DFT results

amorphous InGaZnO4 of low density (5.53 g/cm³), O atom (bonded to 1 Ga and 2 Zn at 1.81 to 1.94 Å), defect-free, quenched sample 8 by r²SCAN with semicore states (remark: such values missed their lab check; a learned potential made the glass) -> NQCC C_Q for ¹⁷O 4.36 MHz
a-InGaZnO (In:Ga:Zn = 1:3:6), O atom (neighbours Ga at 1.80 Å (which has 3 O), Ga at 1.85 Å (3 O), Zn at 2.03 Å (4 O); 2.58 Å from the defect) at an O vacancy holding one H (charge -1; as H on metal; the missing O was bonded to 1 Ga and 3 Zn; nearest metals Ga at 1.8 Å, Zn at 1.9 Å, Zn at 2.2 Å, Zn at 2.6 Å and Zn at 3.3 Å) by HSE06 on r²SCAN geometries (remark: such values missed their lab check; a learned potential made the glass; metals trap two of the electrons, and in HSE06 such forms are almost never as stable as charge +1) -> NQCC C_Q for ¹⁷O 4.27 MHz, asymmetry parameter of the nuclear quadrupole interaction 0.67
amorphous In-Ga-O with In:Ga = 1:2, O atom (bonded to 3 Ga; 3.21 Å from the defect) at interstitial H (charge +1; as a hydroxyl; nearest metals Ga at 2.4 Å, Ga at 2.4 Å, Ga at 2.7 Å, Ga at 2.8 Å and Ga at 3.0 Å) by HSE06 on r²SCAN geometries (remark: such values missed their lab check; a learned potential made the glass; includes a lasting rearrangement of the glass) -> NQCC C_Q for ¹⁷O 3.98 MHz
a-InGaZnO (In:Ga:Zn = 2:1:1), O atom (bonded to 3 In and 1 Ga at 1.91 to 2.40 Å), defect-free, melt-quenched sample 1 by HSE06 on r²SCAN geometries (remark: such values missed their lab check; a learned potential made the glass) -> NQCC C_Q for ¹⁷O 2.94 MHz
a-InGaZnO (In:Ga:Zn = 1:1:4), O atom (bonded to 4 Zn; 2.58 Å from the defect) at an O vacancy (charge +2; the missing O was bonded to 1 In and 3 Zn; nearest metals In at 2.0 Å, Zn at 2.4 Å, Zn at 2.4 Å, Zn at 2.5 Å and Zn at 3.1 Å) by HSE06 on r²SCAN geometries (remark: such values missed their lab check; a learned potential made the glass; the sign means little, as η is near 1) -> NQCC C_Q for ¹⁷O -2.83 MHz
amorphous In-Ga-Zn oxide (In:Ga:Zn = 2:1:2), O atom (bonded to 2 In and 1 Zn; 2.40 Å from the defect) at an O vacancy (charge +2; the missing O was bonded to 2 In, 1 Ga and 1 Zn; nearest metals Zn at 1.9 Å, Ga at 2.0 Å, In at 2.4 Å, In at 2.6 Å and Ga at 3.3 Å) by LAK on r²SCAN geometries (remark: such values missed their lab check; a learned potential made the glass) -> NQCC C_Q for ¹⁷O -4.92 MHz
amorphous In-Ga-O with In:Ga = 1:1, O atom (bonded to 1 In and 2 Ga at 1.85 to 2.09 Å), defect-free, melt-quenched sample 1 by LAK on r²SCAN geometries (remark: such values missed their lab check; a learned potential made the glass; the sign means little, as η is near 1) -> NQCC C_Q for ¹⁷O 2.50 MHz
amorphous In-Ga-Zn oxide (In:Ga:Zn = 3:1:2), O atom (bonded to 3 In and 1 Zn; to 2 In and 1 Zn without the defect; 2.96 Å from the defect) at interstitial H (charge -1; as H on metal; nearest metals In at 1.7 Å, In at 3.1 Å, In at 3.3 Å, Ga at 3.6 Å and Zn at 3.7 Å) by r2SCAN (remark: such values missed their lab check; a learned potential made the glass; usually not the lowest form at this charge) -> NQCC C_Q for ¹⁷O -3.43 MHz, asymmetry parameter of the nuclear quadrupole interaction 0.44
amorphous In-Zn-O with In:Zn = 2:1, O atom (bonded to 1 In and 2 Zn; 3.51 Å from the defect) at an O vacancy (charge 0; the missing O was bonded to 2 In and 2 Zn; nearest metals In at 1.7 Å, Zn at 2.2 Å, In at 2.4 Å, Zn at 2.6 Å and Zn at 3.3 Å) by r2SCAN (remark: such values missed their lab check; a learned potential made the glass) -> NQCC C_Q for ¹⁷O 5.02 MHz, asymmetry parameter of the nuclear quadrupole interaction 0.49
a-InGaZnO (In:Ga:Zn = 4:2:3), O atom (bonded to 4 Zn at 1.91 to 1.97 Å), defect-free, melt-quenched sample 2 by HSE06 on r²SCAN geometries (remark: such values missed their lab check; a learned potential made the glass) -> NQCC C_Q for ¹⁷O -1.77 MHz
a-InGaZnO (In:Ga:Zn = 1:1:2), O atom (bonded to 3 In and 1 Zn at 2.05 to 2.51 Å), defect-free, melt-quenched sample 1 by LAK on r²SCAN geometries (remark: such values missed their lab check; a learned potential made the glass) -> NQCC C_Q for ¹⁷O 2.98 MHz
amorphous Ga-Zn-O with Ga:Zn = 1:5, O atom (bonded to 1 Ga and 3 Zn; 3.87 Å from the defect) at interstitial H (charge -1; as a hydroxyl; nearest metals Zn at 2.4 Å, Zn at 2.4 Å, Zn at 2.4 Å, Ga at 2.9 Å and Zn at 2.9 Å) by HSE06 on r²SCAN geometries (remark: such values missed their lab check; a learned potential made the glass; metals trap two of the electrons, and in HSE06 such forms are almost never as stable as charge +1) -> NQCC C_Q for ¹⁷O 2.09 MHz
a-InGaZnO (In:Ga:Zn = 5:1:6), O atom (bonded to 3 In and 1 Zn at 2.06 to 2.32 Å), defect-free, melt-quenched sample 4 by HSE06 on r²SCAN geometries (remark: such values missed their lab check; a learned potential made the glass) -> NQCC C_Q for ¹⁷O -3.30 MHz
amorphous In-Ga-O with In:Ga = 3:1, O atom (bonded to 3 In at 2.02 to 2.18 Å), defect-free, melt-quenched sample 1 by LAK on r²SCAN geometries (remark: such values missed their lab check; a learned potential made the glass) -> NQCC C_Q for ¹⁷O 4.16 MHz